Calculated properties

Compound & Space group & System & Method & Remark & Result \\
\hline
Sr3Ti2HfO9 & P-3m1 & - & HSE06 & - & crystal density 6.030 g/cm^3; mean nearest-neighbor separation 2.114 angstrom; unit-cell parameter a 5.607 angstrom; c-axis lattice parameter 6.888 angstrom; average Hf-site bond length (6 nearest neighbors) 2.052 angstrom \\
La₂CuAuZn₄SnGe & Amm2, orthorhombic & - & PBEsol & - & polycrystalline P-wave velocity 4.031 km s⁻¹; transverse elastic wave velocity in the polycrystal 2.073 km s⁻¹; Debye temperature derived from elastic moduli 255.5 K \\
HfTaCu & I4mm, tetragonal & - & PET-MAD-S 1.6 (machine-learned potential) & without LO-TO splitting & top zone-centre optical mode 181 cm^-1 \\
KInO₂ & P6₃/mmc, hexagonal & +2% equibiaxial strain in (112̄0), other strain components zero & N12 & - & min. optical phonon freq. at Γ (imag. as negative) 39.39 cm^-1; mean clamped-ion dielectric constant 3.741; n_∞ (orientational average) 1.934 \\
WV₄C₅ & P6̄m2, hexagonal & using the WMo₄C₅ cell parameters & HISS & - & net magnetization 0.41 Bohr magnetons per atom \\
ZrNbWAl₉ & Fmm2, orthorhombic & - & r2SCAN & - & formation energy per atom -0.39 eV/atom \\
Rb2WOCl5 & I4mm & -0.75% uniaxial strain along [001] & r2SCAN & - & unit-cell parameter a 6.998 angstrom; c-axis lattice parameter 9.918 angstrom; crystal density 3.747 g/cm^3; mean nearest-neighbor separation 2.502 angstrom; minimum first-shell coordination distance d_min of O 1.705 angstrom; first-shell O bond distance (max.) 1.705 angstrom \\
CoCu₂ & P6̄2m, hexagonal & - & r²SCAN+rVV10 & - & atomic volume 11.2 Å3/atom \\